Calculated properties

Calculations on an In atom (bonded to 5 O; 3.46 Å from the defect) at an O vacancy holding one H (charge +1; as H on metal; the missing O was bonded to 1 In and 2 Ga; nearest metals Ga at 1.6 Å, In at 2.5 Å, Ga at 2.8 Å, Ga at 2.8 Å and In at 3.2 Å) in amorphous phase of In-Ga-Zn-O with 2:3:1 cation stoichiometry with HSE06 on r²SCAN geometries (remark: such values missed their lab check, which had only other elements; a learned potential made the glass; includes a lasting rearrangement of the glass) yield a nuclear quadrupole interaction constant C_Q(¹¹⁵In) of -257 MHz.
Calculations on an In atom (bonded to 6 O at 2.12 to 2.59 Å) in amorphous ternary oxide containing indium and zinc in a mole ratio of 5 to 1 (sample 5, generated by quenching, no defect introduced) with r²SCAN with semicore states (remark: such values missed their lab check, which had only other elements; a learned potential made the glass) yield a nuclear quadrupole interaction constant C_Q(¹¹⁵In) of 171 MHz.
Calculations on an In atom (with a share of the trapped electrons; neighbours O at 2.13, 2.18, 2.18 and 2.31 Å; nearest metal In at 2.78 Å; 2.52 Å from the defect) at interstitial H (charge -1; as a hydroxyl; nearest metals In at 2.5 Å, In at 2.5 Å, In at 2.7 Å, Zn at 2.8 Å and In at 2.9 Å) in amorphous ternary oxide containing indium and zinc in a mole ratio of 1 to 1 with LAK on r²SCAN geometries (remark: such values missed their lab check, which had only other elements; a learned potential made the glass; it may ionize in a larger cell; metals trap two of the electrons, and in HSE06 such forms are almost never as stable as charge +1) yield a nuclear quadrupole interaction constant C_Q(¹¹⁵In) of -253 MHz and a η (EFG) of 0.72.
With DFT-r2SCAN, we obtain for an In atom (with a share of the trapped electrons; neighbours O at 2.22, 2.26, 2.28 and 2.49 Å; nearest metal Ga at 2.80 Å; 2.67 Å from the defect) at interstitial H (charge -1; as a hydroxyl; nearest metals Ga at 2.5 Å, In at 2.7 Å, In at 2.8 Å, In at 3.0 Å and In at 3.1 Å) in amorphous ternary oxide containing indium and gallium in a mole ratio of 2 to 1 (remark: such values missed their lab check, which had only other elements; a learned potential made the glass; it may ionize in a larger cell; metals trap two of the electrons, and in HSE06 such forms are almost never as stable as charge +1; includes a lasting rearrangement of the glass) a nuclear quadrupole interaction constant C_Q(¹¹⁵In) of 376 MHz and a η (EFG) of 0.61.
Calculations on an In atom (bonded to 6 O at 2.08 to 2.26 Å) in amorphous phase of In-Ga-Zn-O with 10:1:1 cation stoichiometry (sample 5, generated by quenching, no defect introduced) with LAK on r²SCAN geometries (remark: such values missed their lab check, which had only other elements; a learned potential made the glass) yield a nuclear quadrupole interaction constant C_Q(¹¹⁵In) of -184 MHz.
Calculations on an In atom (bonded to 5 O at 2.06 to 2.23 Å) in non-crystalline In$_2$O$_3$ (sample 5, generated by quenching, no defect introduced) with LAK on r²SCAN geometries (remark: such values missed their lab check, which had only other elements; a learned potential made the glass) yield a nuclear quadrupole interaction constant C_Q(¹¹⁵In) of -252 MHz.
With LAK on r²SCAN geometries, we obtain for an In atom (bonded to 6 O; 3.40 Å from the defect) at interstitial H (charge +1; as a hydroxyl; nearest metals Ga at 2.4 Å, Zn at 2.5 Å, Ga at 3.1 Å, Ga at 3.2 Å and Ga at 3.3 Å) in amorphous phase of In-Ga-Zn-O with 1:4:1 cation stoichiometry (remark: such values missed their lab check, which had only other elements; a learned potential made the glass; includes a lasting rearrangement of the glass) a nuclear quadrupole interaction constant C_Q(¹¹⁵In) of -200 MHz.
With LAK on r²SCAN geometries, we obtain for an In atom (with a share of the trapped electrons; neighbours O at 2.06, 2.15 and 2.15 Å; nearest metal In at 2.74 Å; 4.9 Å from the defect) at interstitial H (charge -1; as a hydroxyl; nearest metals Zn at 2.5 Å, In at 2.5 Å, In at 2.7 Å, In at 2.8 Å and In at 3.0 Å) in amorphous phase of In-Ga-Zn-O with 4:1:1 cation stoichiometry (remark: such values missed their lab check, which had only other elements; a learned potential made the glass; metals trap two of the electrons, and in HSE06 such forms are almost never as stable as charge +1; includes a lasting rearrangement of the glass) a nuclear quadrupole interaction constant C_Q(¹¹⁵In) of -348 MHz and a η (EFG) of 0.62.
With LAK on r²SCAN geometries, we obtain for an In atom (bonded to 4 O at 2.05 to 2.17 Å) in amorphous ternary oxide containing indium and zinc in a mole ratio of 2 to 1 (sample 4, generated by quenching, no defect introduced) (remark: such values missed their lab check, which had only other elements; a learned potential made the glass) a nuclear quadrupole interaction constant C_Q(¹¹⁵In) of -284 MHz.
Calculations on an In atom (neighbours O at 2.10, 2.10, 2.12, 2.23 and 2.24 Å; nearest metal Zn at 2.98 Å; 2.97 Å from the defect) at an O vacancy (charge +2; the missing O was bonded to 2 In and 2 Zn; nearest metals Zn at 2.2 Å, Zn at 2.7 Å, In at 2.8 Å, In at 3.0 Å and Zn at 3.1 Å) in amorphous ternary oxide containing indium and zinc in a mole ratio of 1 to 2 with HSE06 on r²SCAN geometries (remark: such values missed their lab check, which had only other elements; a learned potential made the glass) yield a nuclear quadrupole interaction constant C_Q(¹¹⁵In) of 332 MHz and a η (EFG) of 0.66.
Calculations on an In atom (bonded to 6 O; 2.71 Å from the defect) at interstitial H (charge +1; as a hydroxyl; nearest metals Ga at 2.5 Å, In at 2.7 Å, Zn at 2.8 Å, Ga at 3.1 Å and In at 3.1 Å) in amorphous phase of In-Ga-Zn-O with 3:2:1 cation stoichiometry with LAK on r²SCAN geometries (remark: such values missed their lab check, which had only other elements; a learned potential made the glass; includes a lasting rearrangement of the glass) yield a nuclear quadrupole interaction constant C_Q(¹¹⁵In) of -198 MHz.
With LAK on r²SCAN geometries, we obtain for an In atom (with a share of the trapped electrons; neighbours O at 2.16, 2.18, 2.43 and 2.59 Å; nearest metal Ga at 2.75 Å; 1.73 Å from the defect) at an O vacancy with one H 4.0 Å away (charge -1; as H on metal; the missing O was bonded to 1 In, 1 Ga and 1 Zn; the metals nearest to the vacant site are Ga at 1.4 Å, In at 1.7 Å, Zn at 2.2 Å, Zn at 3.3 Å and In at 3.5 Å) in amorphous InGaZnO4 (remark: such values missed their lab check, which had only other elements; a learned potential made the glass; metals trap two of the electrons, and in HSE06 such forms are almost never as stable as charge +1) a nuclear quadrupole interaction constant C_Q(¹¹⁵In) of -346 MHz and a η (EFG) of 0.67.
Calculations on an In atom (bonded to 5 O; 2.89 Å from the defect) at an O vacancy holding one H (charge -1; as H on metal; the missing O was bonded to 1 In and 2 Ga; nearest metals Ga at 1.7 Å, Ga at 1.9 Å, In at 2.2 Å, In at 3.2 Å and Ga at 3.5 Å) in amorphous ternary oxide containing indium and gallium in a mole ratio of 1 to 2 with HSE06 on r²SCAN geometries (remark: such values missed their lab check, which had only other elements; a learned potential made the glass; the structure isn't a minimum in HSE06; metals trap two of the electrons, and in HSE06 such forms are almost never as stable as charge +1) yield a nuclear quadrupole interaction constant C_Q(¹¹⁵In) of -169 MHz.
Calculations on an In atom (bonded to 5 O; 3.52 Å from the defect) at an O vacancy (charge 0; the missing O was bonded to 2 In and 1 Ga; nearest metals In at 1.6 Å, Ga at 1.7 Å, In at 2.2 Å, In at 3.1 Å and Zn at 3.5 Å) in amorphous phase of In-Ga-Zn-O with 3:1:1 cation stoichiometry with HSE06 on r²SCAN geometries (remark: such values missed their lab check, which had only other elements; a learned potential made the glass) yield a nuclear quadrupole interaction constant C_Q(¹¹⁵In) of -248 MHz.
Calculations on an In atom (bonded to 5 O; 2.70 Å from the defect) at interstitial H (charge -1; as a hydroxyl; nearest metals Ga at 2.4 Å, In at 2.7 Å, In at 2.8 Å, Ga at 3.0 Å and Ga at 3.1 Å) in amorphous ternary oxide containing indium and gallium in a mole ratio of 1 to 1 with LAK on r²SCAN geometries (remark: such values missed their lab check, which had only other elements; a learned potential made the glass; it may ionize in a larger cell; metals trap two of the electrons, and in HSE06 such forms are almost never as stable as charge +1) yield a nuclear quadrupole interaction constant C_Q(¹¹⁵In) of 251 MHz.
With LAK on r²SCAN geometries, we obtain for an In atom (bonded to 5 O at 2.09 to 2.22 Å) in amorphous phase of In-Ga-Zn-O with 2:1:3 cation stoichiometry (sample 3, generated by quenching, no defect introduced) (remark: such values missed their lab check, which had only other elements; a learned potential made the glass) a nuclear quadrupole interaction constant C_Q(¹¹⁵In) of 70 MHz.